Simulation summary

compound & symmetry & case & theory & remark & result \\
\hline
gaseous Ir(EtCp)2 & - & name: bis(ethylcyclopentadienyl)iridium & ωB97M-V//ωB97X-D3(BJ) & - & ground-state spin multiplicity (2S + 1) 2 \\
diamond cubic Si & Fd-3m & Sb on Si's site next to interstitial C, charge +2, spin 1/2, about Cs symmetry, nucleus: Si with 1 C at 1.82 Å, 2 Si at 2.33 Å and 1 Sb at 2.68 Å, 1.82 Å from the atom with the most spin & DD-PBE0 on HSE06 geometries & - & ∫(ρ↑ − ρ↓) dV over the atom's Voronoi cell 0.017 electrons \\
CuAuSn & I4/mmm, No. 139 & - & RPBE + Boltzmann transport & the same calculation in r2SCAN missed its lab check & phonon-limited electrical resistivity along a at 295 K 12.2 μΩ-cm; c-axis phonon-limited resistivity at 295 K 17.2 μΩ-cm; average electrical resistivity over crystal directions at 295 K, phonon scattering only 13.5 μΩ-cm \\
first transition state in the aqueous cleavage of the B-O bond of B(OH)2-OSi(OH)3 (a cluster model of borosilicate glass) by H2SO4 & - & 3 further explicit waters, etchant at 1 mol/L, its parts already together, associative path; at this point: B-O forms and 2 H transfers & ωB97M-V/SMD//B3LYP-D4 & - & Wiberg bond order between the central B and the leaving O 0.91; q$_{IAO}$(central B) 0.92 e; intrinsic atomic orbital (IAO) charge of the departing oxygen -0.86 e; B-O WBO (bond being formed) 0.33 \\